Relaxed structures from a DFT study of randomly placed S atoms on N sites in TiN (Fm-3m); 12.0 per 100 lattice sites, or 24% of the N sites

They can include metastable forms, forms that only their symmetry keeps from distorting, and reference structures, such as a clean host or a free molecule. Many lattices were held, and may come from another functional. Learned potentials proposed many of the starting structures, and made any amorphous part.

A periodic cell (79 N, 25 S and 104 Ti atoms), relaxed in PBEsol with the lattice free:
208
Lattice="6.627 -8.7986 6.6079 -10.9895 -6.6005 -0.0576 4.3602 -6.6372 -11.0062" pbc="T T T"
N -4.512 -15.483 -8.899
S -2.137 -13.253 -8.874
S -0.031 -11.011 -8.909
Ti -2.47 -10.842 -8.91
N -2.165 -8.809 -8.887
N -4.419 -11.071 -8.84
Ti 2.399 -11.033 -8.777
N 2.244 -8.929 -8.807
Ti 4.423 -8.844 -8.802
N 4.34 -6.748 -8.804
Ti -6.377 -11.314 -8.672
Ti -4.578 -13.299 -8.571
Ti 0.038 -8.645 -8.555
Ti 2.267 -6.888 -8.555
Ti 0.399 -13.233 -8.464
S -2.133 -15.349 -6.841
Ti -2.267 -8.857 -6.772
Ti -2.27 -17.76 -6.735
Ti -4.568 -15.485 -6.681
Ti 6.507 -13.197 -6.682
N -6.575 -11.095 -6.671
N -2.2 -10.962 -6.663
N 6.564 -11.046 -6.721
Ti 2.263 -8.899 -6.706
Ti 4.42 -6.74 -6.697
Ti 0.332 -15.471 -6.61
N 2.31 -15.438 -6.638
N -4.384 -13.23 -6.551
Ti 2.323 -13.231 -6.553
N 4.41 -13.231 -6.638
N 2.226 -11.078 -6.609
Ti 4.381 -11.055 -6.621
Ti -4.384 -10.997 -6.598
N 0.014 -8.883 -6.623
N 4.366 -8.903 -6.62
N -4.333 -8.845 -6.635
Ti -0.038 -6.724 -6.581
N 0.075 -13.229 -6.549
Ti -2.261 -12.974 -6.455
Ti 0.056 -11.048 -6.485
N 2.199 -6.755 -6.503
Ti 2.208 -4.7 -6.445
Ti 0.003 -17.832 -4.756
N -2.224 -17.585 -4.734
Ti 6.314 -15.171 -4.672
Ti 8.77 -13.073 -4.693
Ti 6.583 -11.111 -4.682
Ti -6.599 -10.831 -4.698
Ti 0.014 -8.903 -4.674
Ti 0.151 -4.679 -4.715
Ti -0.072 -13.063 -4.618
Ti -0.066 -21.847 -4.523
N -0.018 -19.827 -4.535
Ti 2.178 -19.654 -4.534
Ti 4.234 -17.686 -4.521
N 2.164 -17.593 -4.49
N -4.432 -15.435 -4.478
Ti -2.478 -15.401 -4.545
N 4.38 -15.42 -4.472
Ti 4.375 -13.197 -4.473
N 6.552 -13.173 -4.517
Ti -4.259 -13.123 -4.487
Ti -2.173 -11.194 -4.475
N 4.361 -11.115 -4.504
N -4.386 -10.998 -4.456
Ti 4.631 -9.085 -4.511
Ti 2.398 -15.443 -4.445
N -2.204 -13.256 -4.404
N 2.205 -13.322 -4.427
Ti 2.159 -11.27 -4.432
N -0.012 -11.018 -4.431
N -6.617 -8.762 -4.356
Ti -4.608 -8.812 -4.391
N -4.422 -6.671 -4.443
N -0.074 -6.708 -4.406
Ti -2.133 -6.576 -4.36
Ti 1.949 -6.49 -4.392
N 2.233 -4.388 -4.385
S 6.634 -17.534 -4.333
S -0.035 -15.469 -4.281
S 8.627 -15.476 -4.318
S -2.257 -8.871 -4.342
S 2.274 -8.855 -4.272
S 4.355 -6.647 -4.312
Ti -8.603 -8.814 -4.247
Ti -2.296 -17.607 -2.765
Ti 4.151 -11.033 -2.435
Ti -4.416 -6.589 -2.375
S -0.012 -17.766 -2.267
Ti 2.364 -17.635 -2.298
Ti 2.39 -13.354 -2.286
N 4.401 -13.295 -2.304
S 8.812 -13.289 -2.257
Ti -2.403 -12.998 -2.295
Ti -0.08 -11.101 -2.253
N 2.116 -11.134 -2.315
S 6.484 -11.069 -2.27
S -6.552 -11.003 -2.311
Ti -4.186 -11.013 -2.275
N -4.463 -8.795 -2.285
N -6.636 -6.513 -2.347
S -0.159 -4.227 -2.303
N 2.361 -15.511 -2.198
Ti 4.385 -15.526 -2.193
S -2.108 -15.385 -2.181
S -0.041 -13.374 -2.237
N -4.447 -13.16 -2.216
N -2.175 -10.938 -2.217
S 0.043 -8.822 -2.217
N 4.388 -8.838 -2.155
N -8.794 -8.743 -2.208
Ti -6.616 -8.571 -2.183
N -2.238 -6.615 -2.171
Ti 2.135 -4.539 -2.188
N 6.593 -15.482 -2.147
Ti -4.578 -15.237 -2.125
Ti 6.414 -13.533 -2.083
N 2.213 -6.605 -2.11
Ti -0.015 -6.541 -2.113
Ti -2.494 -4.537 -2.049
Ti 0.033 -1.842 -1.982
Ti -2.384 -8.753 -1.923
Ti 2.42 -8.609 -1.855
Ti 4.415 -6.758 -1.901
Ti 0.407 -15.545 -1.809
Ti 1.904 -11.356 -0.325
Ti -4.511 -9.088 -0.264
Ti -6.555 -6.392 -0.329
Ti -4.564 -4.391 -0.343
S -2.146 -17.63 -0.156
Ti 4.368 -13.51 -0.208
Ti -8.861 -9.056 -0.15
N -6.654 -8.833 -0.165
N 6.592 -13.387 -0.095
N 2.163 -13.349 -0.076
N -6.666 -4.325 -0.138
Ti -1.962 -2.476 -0.073
N 4.433 -15.532 -0.016
N -4.387 -15.226 0.016
Ti -4.369 -13.152 -0.027
N -2.203 -13.128 -0.008
N -4.39 -11.065 -0.05
Ti -2.138 -11.039 -0.002
N -0.063 -11.029 -0.017
S 4.26 -11.041 0.048
Ti 6.541 -10.625 0.011
S -8.78 -6.628 0.029
Ti -1.95 -6.528 -0.032
N -2.135 -4.479 0.044
N 2.192 -4.462 -0.002
Ti 0.259 -17.61 0.142
Ti 2.285 -15.454 0.05
N 0.032 -15.443 0.146
Ti -6.647 -11.056 0.077
N -2.145 -8.803 0.062
N 2.22 -8.69 0.121
Ti 4.405 -8.575 0.098
S -4.323 -6.69 0.095
N 0.089 -6.618 0.062
Ti 2.167 -6.512 0.054
N 4.397 -6.532 0.122
Ti 0.068 -4.479 0.136
N 0.052 -2.246 0.057
Ti -2.207 -15.156 0.229
Ti -0.052 -13.242 0.159
Ti 0.075 -8.762 0.202
Ti -6.907 -9.036 1.802
S 2.208 -10.981 2.021
N -4.369 -13.145 2.149
N -6.608 -11.031 2.129
S -4.464 -8.78 2.095
Ti -2.026 -8.807 2.118
Ti -0.004 -15.426 2.177
N -2.197 -15.342 2.203
Ti -4.421 -15.166 2.173
Ti 1.993 -13.423 2.157
N -0.064 -13.186 2.206
Ti -2.17 -13.127 2.188
S 4.402 -13.03 2.158
Ti -4.281 -11.131 2.193
N -2.214 -10.987 2.165
Ti -0.177 -10.961 2.199
N 0.072 -8.787 2.234
Ti 2.247 -8.565 2.242
N 4.413 -8.594 2.224
N -2.006 -6.611 2.237
Ti 0.009 -6.621 2.209
N 2.208 -6.528 2.196
Ti 4.404 -6.533 2.198
N 0.069 -4.43 2.231
Ti 2.15 -4.44 2.193
S 6.647 -11.053 2.271
Ti 4.421 -10.588 2.58
Ti -2.211 -15.301 4.192
N 2.098 -13.189 4.228
N -4.378 -15.228 4.337
Ti -4.335 -13.185 4.29
Ti -0.009 -13.172 4.301
N -2.191 -13.149 4.338
N -4.334 -11.011 4.254
Ti -2.118 -10.997 4.339
N -0.002 -10.978 4.338
Ti -0.023 -8.794 4.301
N 2.176 -8.704 4.339
Ti 4.433 -8.642 4.314
N 4.402 -6.554 4.289
Ti 2.123 -10.968 4.355
N 4.42 -10.918 4.535

A periodic cell (79 N, 25 S and 104 Ti atoms), relaxed in PBEsol with the lattice free:
208
Lattice="-11.0228 0.0318 -6.5492 -4.4882 8.7889 8.8215 4.4367 8.7622 -8.8205" pbc="T T T"
N -6.65 8.741 -13.16
Ti -4.734 8.395 -13.131
N 0.191 8.769 -11.084
Ti -4.427 6.39 -10.936
Ti -8.666 6.546 -10.941
N -6.545 6.562 -10.898
N -8.681 8.726 -10.944
Ti -6.72 8.782 -10.928
S -4.268 8.817 -10.938
Ti -8.703 10.826 -10.895
N -6.624 10.93 -10.93
Ti -1.799 8.525 -10.831
Ti -4.631 11.191 -10.636
Ti -2.093 6.576 -8.987
Ti 0.233 8.674 -9.009
Ti -1.755 10.663 -8.868
Ti -8.911 4.433 -8.767
S -6.513 4.374 -8.824
N -8.677 6.628 -8.8
N -4.385 6.643 -8.773
Ti -6.637 6.778 -8.802
N -2.159 8.678 -8.821
N -6.617 8.839 -8.751
N 2.26 8.76 -8.835
Ti -8.692 8.808 -8.685
N -8.773 10.986 -8.732
Ti -6.73 10.957 -8.724
N -4.576 11.013 -8.66
N -6.712 13.155 -8.707
Ti -4.518 8.738 -8.589
Ti -8.803 13.176 -8.597
Ti -8.795 2.448 -6.767
Ti -2.604 8.817 -6.806
N -6.592 2.221 -6.665
N -10.889 6.55 -6.675
Ti -8.724 6.549 -6.659
N -6.621 6.606 -6.662
S -0.145 8.826 -6.669
S -2.156 11.112 -6.658
Ti -2.456 4.166 -6.572
N -4.446 4.427 -6.601
N -8.76 4.46 -6.629
S -2.093 6.546 -6.629
N 2.368 6.544 -6.589
Ti -4.58 6.642 -6.599
N -8.797 8.793 -6.64
Ti -6.636 8.831 -6.602
Ti 2.398 8.756 -6.638
N 2.324 10.891 -6.618
N -6.707 10.978 -6.556
Ti -4.64 10.966 -6.581
Ti -6.632 13.126 -6.56
Ti -8.639 15.134 -6.61
Ti -6.523 4.393 -6.454
Ti 0.395 6.607 -6.498
N -4.601 8.815 -6.51
Ti -10.942 8.95 -6.523
Ti -8.846 11.01 -6.521
N -8.856 13.107 -6.533
N -4.578 13.197 -6.505
N -6.632 15.349 -6.534
S -11.023 15.431 -6.514
Ti 0.353 11.012 -6.303
Ti -2.6 13.432 -6.326
Ti -10.756 6.361 -4.725
Ti -6.337 2.426 -4.627
Ti -6.627 6.575 -4.594
Ti -8.665 8.696 -4.639
Ti -8.823 4.551 -4.512
N -8.74 6.6 -4.501
N -4.291 2.275 -4.388
N -10.931 4.335 -4.446
N -2.197 4.329 -4.409
Ti -4.419 4.372 -4.388
N -6.603 4.465 -4.44
Ti -2.519 6.304 -4.404
N 0.222 6.537 -4.382
N -4.51 6.583 -4.405
Ti 0.389 8.629 -4.432
N -6.663 8.817 -4.399
Ti -4.658 8.841 -4.4
S -2.162 8.776 -4.369
N -8.873 10.967 -4.446
Ti -6.687 11.029 -4.386
N -4.553 10.954 -4.36
Ti -11.044 11.127 -4.372
Ti -2.466 11.201 -4.388
N -6.715 13.098 -4.368
N -11.048 13.173 -4.438
Ti -8.905 13.175 -4.42
N -8.96 15.224 -4.351
S -4.524 15.417 -4.378
S -8.741 2.132 -4.338
Ti -11.135 2.251 -4.343
N 0.13 11.031 -4.331
Ti -4.516 13.003 -4.286
N -2.352 13.282 -4.298
Ti -6.891 15.099 -4.296
Ti 0.166 4.44 -4.247
S -11.066 8.707 -4.233
Ti -0.261 13.209 -4.182
Ti -11.124 15.249 -4.126
Ti -6.555 4.428 -2.42
Ti -8.874 11.211 -2.441
Ti -11.127 13.114 -2.353
S -6.671 2.099 -2.286
Ti -4.204 2.236 -2.266
Ti 0.037 2.234 -2.264
N -4.393 4.38 -2.282
Ti 0.274 11.153 -2.313
Ti -0.084 15.365 -2.329
N -2.117 2.168 -2.244
Ti -2.208 4.238 -2.201
N -0.013 4.34 -2.22
Ti 0.35 6.385 -2.225
Ti -4.409 6.528 -2.163
S -11.202 6.641 -2.244
S -2.039 6.619 -2.2
S -6.714 6.735 -2.19
S -8.948 8.769 -2.184
S -0.159 8.777 -2.23
Ti -4.615 11.03 -2.184
N -11.136 11.061 -2.172
N -6.726 11.078 -2.172
Ti -6.68 13.144 -2.175
N -8.872 13.176 -2.188
N -4.486 13.177 -2.212
Ti -2.289 13.402 -2.172
N -6.659 15.283 -2.215
N -2.227 15.44 -2.172
N -8.819 4.366 -2.107
N -4.561 8.834 -2.131
Ti -6.511 9.089 -2.091
S -2.159 11.026 -2.106
N -13.251 13.197 -2.143
N -0.065 13.22 -2.141
Ti -10.916 4.259 -2.034
Ti -4.384 15.341 -2.024
Ti -8.954 6.321 -1.918
Ti -11.386 9.068 -1.89
Ti -2.632 8.804 -1.831
Ti -4.184 4.284 -0.249
Ti -4.485 13.219 -0.189
Ti -0.182 0.264 -0.092
N -4.247 2.135 -0.089
Ti -2.203 2.184 -0.091
N 0.022 2.242 -0.053
Ti 0.022 4.313 -0.132
N -2.121 4.377 -0.101
Ti -13.428 8.812 -0.051
Ti -2.521 6.726 0.049
N -0.034 10.941 -0.01
N -13.389 11.036 0.007
S -8.924 11.009 -0.037
Ti -0.085 12.942 -0.013
N -6.59 13.166 0.012
N -2.279 13.182 0.035
Ti -2.398 15.318 0.01
S -6.63 4.336 0.058
Ti -9.111 4.411 0.14
N -8.891 6.52 0.063
N -4.518 6.628 0.086
N -11.114 8.755 0.082
Ti -4.565 8.828 0.082
N -6.675 8.863 0.067
Ti -11.363 10.808 0.092
Ti -6.47 10.993 0.073
N -4.458 11.022 0.078
Ti -8.612 13.43 0.061
N -4.436 15.343 0.07
N -13.323 6.608 0.153
Ti -11.126 6.624 0.196
Ti -6.582 6.79 0.241
Ti -8.786 8.607 0.228
N -2.368 8.831 0.166
Ti -2.418 10.989 0.244
Ti -1.949 4.164 1.899
Ti -8.981 6.636 2.075
Ti -10.817 8.859 2.063
S -4.453 4.485 2.172
Ti -6.712 8.865 2.245
Ti -2.477 8.979 2.216
N -6.674 10.951 2.239
S -4.529 13.165 2.214
Ti -2.096 13.157 2.205
S -2.188 6.559 2.323
N -6.737 6.704 2.323
Ti -4.647 6.864 2.319
S -13.262 8.819 2.29
N -8.793 8.828 2.299
N -4.568 8.842 2.276
Ti -4.472 10.826 2.3
N -2.255 11.035 2.282
Ti -8.886 11 2.36
S -2.284 4.456 4.33
N -4.545 6.669 4.43
S -11.146 8.78 4.436
N -6.635 8.856 4.448
N -2.414 8.906 4.407
Ti -8.647 9.027 4.427
N -4.489 11.027 4.43
Ti -2.318 11.021 4.411
Ti -6.648 11.065 4.413
Ti -6.555 6.622 4.465
Ti -4.525 8.867 4.493
Ti -2.553 6.865 4.688
Ti -6.665 8.788 6.629
N -4.526 8.845 6.632

A periodic cell (79 N, 25 S and 104 Ti atoms), relaxed in PBEsol with the lattice free:
208
Lattice="-0.0337 -8.8133 8.819 -4.4253 8.7902 8.8127 -13.2387 -2.2156 -2.1664" pbc="T T T"
Ti -6.676 -2.013 -0.169
Ti -11.083 -2.192 0.037
Ti -8.943 -0.234 0.004
Ti -4.391 -0.102 0.028
Ti -13.209 -4.404 0.066
N -8.882 -2.29 0.081
N -13.198 -2.226 0.055
N -11.086 -0.104 0.055
N -2.172 -0.025 0.071
Ti -13.228 -0.041 0.267
Ti -6.985 0.228 1.965
N -13.192 -4.378 2.183
N -8.926 -4.374 2.227
Ti -11.048 -4.216 2.211
Ti -4.094 -2.375 2.246
Ti -13.218 -2.219 2.245
N -11.087 -2.175 2.219
Ti -9.021 -2.245 2.158
N -2.078 -2.168 2.214
N -8.946 -0.005 2.212
Ti -2.012 0.027 2.157
N -2.186 2.055 2.192
S -6.572 -2.196 2.272
Ti -10.997 -0.088 2.254
N -13.221 -0.048 2.281
S -4.53 -0.038 2.321
N -10.997 2.112 2.265
Ti -12.972 2.085 2.355
Ti -8.995 2.243 2.468
Ti -6.309 2.158 4.105
Ti -13.189 -4.415 4.302
N -11.078 -4.367 4.338
N -2.144 -4.248 4.333
N -13.199 -2.21 4.316
N -4.299 2.15 4.332
N -13.249 -6.549 4.403
N -8.919 -6.515 4.406
Ti -9.02 -4.438 4.395
Ti -4.13 -4.256 4.426
Ti -0.163 -4.307 4.399
Ti -11.004 -2.184 4.399
N -8.972 -2.224 4.431
N -4.242 -2.172 4.401
Ti -2.096 -2.149 4.426
N -15.345 -0.043 4.412
Ti -13.237 -0.008 4.388
N -11.092 -0.039 4.415
S -6.587 -0.042 4.379
N -2.086 -0.033 4.374
Ti -2.213 2.032 4.408
Ti -15.534 2.116 4.402
N -8.927 2.175 4.433
Ti -13.301 4.151 4.43
N -11.155 4.231 4.447
Ti -6.697 -6.646 4.489
S -6.543 -4.376 4.472
Ti -9.031 -0.045 4.468
N -13.243 2.106 4.476
Ti -11.086 2.106 4.451
S -6.732 4.324 4.508
N -15.479 4.424 4.516
Ti -9.07 4.405 4.459
Ti -4.393 4.362 4.49
Ti -11.12 -6.566 4.683
Ti -7.012 -2.201 4.72
Ti -4.12 -0.049 4.657
Ti -13.147 -2.231 6.331
Ti -2.161 -4.362 6.413
Ti -11.062 -4.348 6.4
Ti -4.293 -2.253 6.446
Ti -9.097 2.22 6.391
Ti -4.162 2.178 6.416
Ti -11.135 4.346 6.436
Ti -8.94 -6.478 6.493
Ti -13.051 -6.339 6.528
Ti -4.389 -6.304 6.496
N -13.145 -4.321 6.471
N -2.121 -2.137 6.494
N -13.179 -0.033 6.546
N -8.885 -0.016 6.544
Ti -2.13 0.045 6.541
N -6.691 -6.6 6.644
N -2.254 -6.551 6.607
N -8.881 -4.383 6.636
N -4.399 -4.312 6.593
Ti -8.94 -2.255 6.627
N -15.354 -2.191 6.565
N -11.045 -2.202 6.569
Ti -15.189 -0.243 6.553
Ti -11.096 -0.048 6.59
N -4.38 -0.02 6.631
S -15.484 2.189 6.649
Ti -13.084 2.18 6.646
N -11.088 2.15 6.616
S -6.626 2.203 6.617
N -8.865 4.371 6.636
Ti -15.408 4.589 6.618
N -11.053 6.546 6.606
Ti -4.391 6.599 6.622
Ti -10.934 -8.928 6.695
S -13.326 -8.762 6.664
N -8.93 -8.81 6.727
N -11.056 -6.602 6.726
N -6.661 -2.272 6.73
N -13.279 4.362 6.651
N -4.437 4.435 6.659
Ti -8.908 6.4 6.653
Ti -6.923 -8.741 6.775
Ti -6.726 -4.386 6.811
Ti -6.692 -0.245 6.791
Ti -6.529 4.669 6.868
Ti -13.224 6.487 6.856
Ti -1.921 -1.913 8.477
Ti -8.844 -0.214 8.564
Ti -4.428 0.019 8.647
Ti -13.292 0.148 8.638
S -2.213 -4.336 8.749
Ti -10.865 -2.039 8.75
N -11.067 -0.045 8.708
N -6.722 -8.765 8.795
Ti -11.261 -6.893 8.767
Ti -2.49 -6.793 8.817
N -4.457 -6.699 8.765
Ti -6.454 -6.647 8.771
Ti -4.627 -4.61 8.829
S -11.042 -4.465 8.825
N -6.65 -4.419 8.84
Ti -8.67 -4.243 8.844
S -13.302 -2.343 8.751
N -8.83 -2.234 8.832
Ti -6.782 -2.186 8.813
N -6.589 -0.071 8.821
Ti -11.296 1.959 8.822
N -13.345 2.215 8.839
S -8.891 2.216 8.837
S -4.308 2.323 8.813
N -15.512 4.402 8.843
S -10.993 4.371 8.793
Ti -8.569 4.627 8.827
N -8.815 6.622 8.848
Ti -6.615 6.663 8.846
N -4.405 6.655 8.84
N -13.305 -6.783 8.904
S -8.878 -6.638 8.874
S -4.312 -2.267 8.893
N -15.508 0.011 8.863
Ti -15.466 2.087 8.893
Ti -13.477 4.379 8.863
N -6.601 4.448 8.921
Ti -4.63 4.689 8.857
Ti -4.41 8.628 8.877
Ti -15.73 -1.982 8.953
Ti -6.576 2.028 9.133
Ti -13.293 -4.804 9.213
Ti -11.028 0.028 10.801
N -6.654 -6.586 10.9
Ti -6.627 -4.46 10.878
Ti -6.351 -0.181 10.854
S -8.722 0.054 10.936
S -15.365 -6.571 11.003
Ti -4.397 -6.476 10.968
Ti -2.314 -4.748 10.987
N -4.492 -4.451 11.044
Ti -12.961 -2.552 11.04
N -10.979 -2.356 11
N -6.675 -2.269 11.019
S -2.29 -2.207 10.952
N -4.424 -0.017 11.044
N -11.003 2.101 11.026
Ti -13.081 2.326 11.014
Ti -11.276 4.129 11.045
Ti -6.538 4.447 11.033
N -4.422 4.435 11.049
N -8.847 -4.489 11.089
Ti -8.904 -2.449 11.072
N -15.501 -2.22 11.1
Ti -15.756 -0.242 11.05
S -13.37 -0.109 11.072
N -6.642 2.253 11.123
N -8.768 4.437 11.063
N -13.264 -4.609 11.184
S -15.445 2.148 11.168
Ti -4.471 2.293 11.235
Ti -11.042 -4.521 11.266
Ti -15.586 -4.196 11.307
Ti -4.635 -2.434 11.324
Ti -8.887 2.474 11.323
Ti -9.023 -0.394 13.158
S -11.303 -0.183 13.168
S -6.736 0.119 13.244
N -4.55 2.244 13.241
Ti -6.643 2.472 13.226
Ti -10.916 -2.498 13.319
N -8.837 -2.363 13.265
Ti -15.749 -2.185 13.287
S -13.335 -2.183 13.288
Ti -6.594 -2.209 13.251
Ti -4.369 -0.054 13.264
N -15.629 0.011 13.308
N -8.862 2.367 13.291
N -4.447 -2.21 13.359
Ti -13.605 0.287 13.502
Ti -4.495 2.311 15.237
S -8.883 0.044 15.379
N -15.499 -2.202 15.48
N -6.628 -2.141 15.504
N -4.481 0.015 15.48
Ti -6.442 -0.104 15.654
